Simulation summary

crystal & symmetry & system & theory & remark & result \\
\hline
zinc-blende GaAs & F-43m & Ga on As's site next to N on As's site, charge -2, Cs symmetry, atom: the defect's N, with 4 Ga as neighbours & r2SCAN & - & on-site force constant (stiffest axis, with all other atoms held) 11.3 eV/Å²; on-site force constant (middle axis, with all other atoms held) 9.93 eV/Å²; on-site force constant (softest axis, with all other atoms held) 8.21 eV/Å² \\
zinc-blende AlAs & F-43m & Si on Al's site next to a vacancy of Al, charge -2, Cs symmetry, atom: the defect's Si, with 4 As as neighbours & r2SCAN & - & on-site force constant (stiffest axis, with all other atoms held) 13.1 eV/Å²; on-site force constant (middle axis, with all other atoms held) 10.8 eV/Å²; on-site force constant (softest axis, with all other atoms held) 10.7 eV/Å² \\
h-BN & P6$_{3}$/mmc, No. 194 & Be-N pair (BeB–NB), at the measured lattice, charge 0, Cs symmetry, atom: the defect's N, with 3 N as neighbours & r2SCAN & - & on-site force constant (stiffest axis, with all other atoms held) 63.0 eV/Å²; on-site force constant (middle axis, with all other atoms held) 54.6 eV/Å²; on-site force constant (softest axis, with all other atoms held) 0.97 eV/Å² \\
bixbyite In2O3 & Ia-3 & Na on In's site, charge -2, S6 symmetry, atom: the defect's Na, with 6 O as neighbours & r2SCAN & - & on-site force constant (stiffest axis, with all other atoms held) 5.92 eV/Å²; on-site force constant (middle axis, with all other atoms held) 5.91 eV/Å²; on-site force constant (softest axis, with all other atoms held) 3.10 eV/Å² \\
ZnTe & F-43m & Al on Zn's site, charge +1, Td symmetry, atom: the defect's Al, with 4 Te as neighbours & r2SCAN & - & on-site force constant (stiffest axis, with all other atoms held) 8.20 eV/Å²; on-site force constant (middle axis, with all other atoms held) 8.19 eV/Å²; on-site force constant (softest axis, with all other atoms held) 8.18 eV/Å² \\
cubic GaP & - & N-vacancy pair (NP–VP), charge -1, C1 symmetry, atom: the defect's N, with 4 Ga as neighbours & r2SCAN & - & on-site force constant (stiffest axis, with all other atoms held) 12.1 eV/Å²; on-site force constant (middle axis, with all other atoms held) 11.5 eV/Å²; on-site force constant (softest axis, with all other atoms held) 9.20 eV/Å² \\
wurtzite ZnO & P6$_{3}$mc, No. 186 & Mg-Li pair (Mg$_{Zn}$–Li$_{i}$), charge +1, Cs symmetry, atom: the defect's Mg, with 4 O as neighbours & r2SCAN & - & on-site force constant (stiffest axis, with all other atoms held) 13.9 eV/Å²; on-site force constant (middle axis, with all other atoms held) 13.2 eV/Å²; on-site force constant (softest axis, with all other atoms held) 12.4 eV/Å² \\
wurtzite AlN & - & Be-Zr pair (BeAl–ZrAl), charge +1, C1 symmetry, atom: the defect's Be, with 3 N as neighbours & r2SCAN & - & on-site force constant (stiffest axis, with all other atoms held) 15.6 eV/Å²; on-site force constant (middle axis, with all other atoms held) 13.2 eV/Å²; on-site force constant (softest axis, with all other atoms held) 6.68 eV/Å² \\
diamond-cubic Ge & Fd-3m & C on Ge's site next to S on Ge's site, at the measured lattice, charge 0, C3v symmetry, atom: the defect's S, with 3 Ge as neighbours & r2SCAN & - & on-site force constant (stiffest axis, with all other atoms held) 7.00 eV/Å²; on-site force constant (middle axis, with all other atoms held) 6.99 eV/Å²; on-site force constant (softest axis, with all other atoms held) 4.15 eV/Å² \\
2H-WS2 & P63/mmc & N on S's site next to Ta on W's site, 2H polytype, at the measured lattice, charge 0, Cs symmetry, atom: the defect's N, with 2 W and 1 Ta as neighbours & r2SCAN & - & on-site force constant (stiffest axis, with all other atoms held) 19.6 eV/Å²; on-site force constant (middle axis, with all other atoms held) 18.2 eV/Å²; on-site force constant (softest axis, with all other atoms held) 17.1 eV/Å² \\
diamond cubic Si & Fd$\bar{3}$m, No. 227 & Au-Li pair (Au$_{Si}$–Li$_{i}$), charge -1, Cs but nearly C3v symmetry, atom: the defect's Li, with 1 Au and 9 Si as neighbours & r2SCAN & - & on-site force constant (stiffest axis, with all other atoms held) 5.35 eV/Å²; on-site force constant (middle axis, with all other atoms held) 3.86 eV/Å²; on-site force constant (softest axis, with all other atoms held) 3.78 eV/Å² \\
cubic diamond (C) & - & O-O pair (OC–OC), charge +1, Cs symmetry, atom: the defect's O with the shorter distance to its nearest C, with 2 C as neighbours & r2SCAN & - & on-site force constant (stiffest axis, with all other atoms held) 42.2 eV/Å²; on-site force constant (middle axis, with all other atoms held) 34.9 eV/Å²; on-site force constant (softest axis, with all other atoms held) 16.7 eV/Å² \\
cubic Sc2O3 & Ia-3 & Mg on Sc's site next to interstitial H, charge 0, C1 symmetry, atom: the defect's H, with 1 O and 1 Mg as neighbours & r2SCAN & - & on-site force constant (stiffest axis, with all other atoms held) 27.7 eV/Å²; on-site force constant (middle axis, with all other atoms held) 5.07 eV/Å²; on-site force constant (softest axis, with all other atoms held) 3.16 eV/Å²; harmonic zero-point energy with H less that with D 85 meV \\
CuAu-I ordered InGaAs2 & P-4m2 & Si on Ga's site, In and Ga in alternate (001) planes (the real alloy is mostly random), charge +1, D2d symmetry, atom: the defect's Si, with 4 As as neighbours & r2SCAN & - & on-site force constant (stiffest axis, with all other atoms held) 11.0 eV/Å²; on-site force constant (middle axis, with all other atoms held) 10.9 eV/Å²; on-site force constant (softest axis, with all other atoms held) 10.5 eV/Å² \\
cubic Y$_{2}$O$_{3}$ & - & F-Si pair (FO–SiY), charge -2, C1 symmetry, atom: the defect's F, with 3 Y and 3 O as neighbours & r2SCAN & the structure may be metastable in r2SCAN & on-site force constant (stiffest axis, with all other atoms held) 15.5 eV/Å²; on-site force constant (middle axis, with all other atoms held) 4.11 eV/Å²; on-site force constant (softest axis, with all other atoms held) 3.38 eV/Å² \\
β-Ga$_{2}$O$_{3}$ & C2/m, No. 12 & C-Si pair (CO–SiGa), charge -1, at a 4-fold site of O and a 4-fold site of Ga, Cs symmetry, atom: the defect's C, with 1 Si and 3 Ga as neighbours & r2SCAN & - & on-site force constant (stiffest axis, with all other atoms held) 38.2 eV/Å²; on-site force constant (middle axis, with all other atoms held) 20.9 eV/Å²; on-site force constant (softest axis, with all other atoms held) 17.2 eV/Å² \\
2H-WSe$_{2}$ & - & O-Ta pair (OSe–TaW), 2H polytype, at the measured lattice, charge -1, Cs symmetry, atom: the defect's O, with 2 W and 1 Ta as neighbours & r2SCAN & - & on-site force constant (stiffest axis, with all other atoms held) 15.1 eV/Å²; on-site force constant (middle axis, with all other atoms held) 13.5 eV/Å²; on-site force constant (softest axis, with all other atoms held) 13.4 eV/Å² \\
θ-Al$_{2}$O$_{3}$ & - & Ga-H pair (Ga$_{Al}$–H$_{i}$), charge +1, C1 symmetry, atom: the defect's H, with 2 O as neighbours & r2SCAN & - & on-site force constant (stiffest axis, with all other atoms held) 10.4 eV/Å²; on-site force constant (middle axis, with all other atoms held) 7.34 eV/Å²; on-site force constant (softest axis, with all other atoms held) 7.23 eV/Å²; harmonic zero-point energy with H less that with D 79 meV \\
monoclinic HfO2 & P21/c & S on O's site next to Y on Hf's site, charge +3, at a 3-fold site of O, C1 symmetry, atom: the defect's S, with 3 O, 3 Hf and 1 Y as neighbours & r2SCAN & the structure may be metastable in r2SCAN; may depend on the cell's size and k-points & on-site force constant (stiffest axis, with all other atoms held) 28.6 eV/Å²; on-site force constant (middle axis, with all other atoms held) 20.0 eV/Å²; on-site force constant (softest axis, with all other atoms held) 11.8 eV/Å² \\
monoclinic ZrO$_{2}$ & P2$_{1}$/c, No. 14 & Al-C pair (AlZr–CO), charge +1, at a 3-fold site of O, C1 symmetry, atom: the defect's C, with 2 O, 1 Al and 1 Zr as neighbours & r2SCAN & - & on-site force constant (stiffest axis, with all other atoms held) 33.2 eV/Å²; on-site force constant (middle axis, with all other atoms held) 19.2 eV/Å²; on-site force constant (softest axis, with all other atoms held) 12.8 eV/Å² \\
zinc-blende InP & F-43m & Be on In's site next to O on P's site, charge +2, Cs symmetry, atom: the defect's Be, with 1 O and 2 P as neighbours & r2SCAN & - & on-site force constant (stiffest axis, with all other atoms held) 22.6 eV/Å²; on-site force constant (middle axis, with all other atoms held) 9.09 eV/Å²; on-site force constant (softest axis, with all other atoms held) 4.19 eV/Å² \\